[rev-vdW-DF2//r2SCAN+rVV10] otherwise H-covered Si(001)-2×1 with unrebonded SB steps, reaction GeCl2(g) → GeCl2* (addition to dangling bonds; the Ge atom bridges the two sites) at two neighbouring atoms of a step's edge (bare Si and bare Si), 4.73 nm² cell (remark: not checked against measurements; its electronic state is in doubt; one of the step's bonds has already formed): E_ads of the unreacted molecule (negative = bound) = -1.18 eV
[HSE06-D3(BJ)//r2SCAN+rVV10 with a CCSD(T) cluster correction] α-cristobalite SiO2(101) with 4.9 single silanols per nm², reaction O-H* + InCl3 → O-InCl2* + HCl (first ligand exchange), 1.63 nm² cell (remark: not checked against measurements): binding energy of the reactant to the surface (negative if bound) = -1.40 eV, E(separated products) − E(separated reactants) = -0.39 eV, reaction energy ΔE_r before product desorption, referenced to the separated reactants = -0.77 eV, energy required to desorb the gaseous product = 0.38 eV